DFT results

Task: estimate the r²SCAN+rVV10 with HSE06 band edges result for Sb(0001) on Mg2SiO4(100) (olivine structure).
Answer: electron barrier 4.23 eV

Q: What does r²SCAN with HSE06 band edges give for Pd3B on O-terminated diamond(110) (remark: this method failed its lab check)?
A: The electron barrier is 3.52 eV and the hole barrier is 1.78 eV.

Task: estimate the r²SCAN with hybrid band edges result for amorphous Dy0.9Zr0.1O1.55 on GaN (remark: a learned potential made the glass; this method failed a lab check: barrier for electrons; 4f levels left out).
Answer: electron barrier 1.118 eV

Task: estimate the r²SCAN+rVV10 with HSE06 band edges result for orthorhombic GeS (001) on wolframite InNbO₄ (010).
Answer: valence offset (film less substrate) 2.96 eV and conduction offset (film less substrate) -0.22 eV

Task: estimate the r²SCAN+rVV10 result for Pm-3m AuZn(110) on P21/m HfSe3(001) (remark: this method failed a lab check: work of separation).
Answer: work of separation 0.71 J/m²

Task: estimate the r²SCAN+rVV10 result for the cubic TiC (100)/tetragonal SnO (001) interface.
Answer: shortest distance across 2.11 Å and interface dipole 0.77 eV

Task: estimate the HSE06+SOC result for the Zn₀.₁₂₅Cd₀.₆₈₇₅Mg₀.₁₈₇₅S/ZnSe interface, strained to GaAs (110).
Answer: electron barrier from the first layer into the second 0.398 eV, hole barrier from the first layer into the second -0.637 eV, calculated first layer's gap 2.556 eV and calculated second layer's gap 2.318 eV

Task: estimate the r²SCAN+rVV10 result for CuZn(110) on LaScO3(001) (orthorhombic perovskite structure) (remark: this method failed a lab check: a work of adhesion's change between two substrates).
Answer: work of separation 1.14 J/m², work of adhesion (at most twice the metal's surface energy) 1.14 J/m² and contact angle 107 degrees

Task: estimate the r²SCAN+rVV10 result for the tetragonal Ta₃B₂ (100)/zircon-type TbVO₄ (110) interface (remark: this method failed a lab check: work of separation).
Answer: work of separation 2.11 J/m²

Task: estimate the r²SCAN with HSE06 band edges result for the AlN (10-10)–ScRh interface (remark: this method failed its lab check).
Answer: electron barrier 2.00 eV and hole barrier 3.61 eV

Q: What does dielectric-dependent PBE0 give for the InAlAs₂/a-ScO₁.₂₉N₀.₁₄ interface (remark: a learned potential made the glass; this method failed its lab check)?
A: The calculated insulator gap is 5.055 eV.

Q: What does r²SCAN give for the crystalline Pt₃Au/a-HfSiO₄ interface (remark: a learned potential made the glass)?
A: The work function of the parted electrode is 5.609 eV and the unrelaxed work of separation is 0.574 J/m².

Task: estimate the r²SCAN with HSE06 band edges result for the Cr₃Hf/a-HfO₂ interface (remark: a learned potential made the glass; doubtful).
Answer: hole barrier 4.152 eV

Task: estimate the r²SCAN+rVV10 result for Pb(111) on ZnF2(110) (rutile structure) (remark: this method failed a lab check: a work of adhesion's change between two substrates).
Answer: work of separation 0.42 J/m², work of adhesion (at most twice the metal's surface energy) 0.42 J/m² and contact angle 95 degrees

Task: estimate the r²SCAN+rVV10 result for the cubic ScNiSb (110)/tetragonal AlInAs₂ (100) [zincblende (110)] interface.
Answer: work of separation 2.10 J/m², shortest distance across 2.43 Å and interface dipole -0.18 eV

Q: What does r²SCAN with HSE06 band edges give for Ti5Si3 on α-Ga2O3(11-20) (remark: this method failed its lab check)?
A: The electron barrier is 0.83 eV and the hole barrier is 3.80 eV.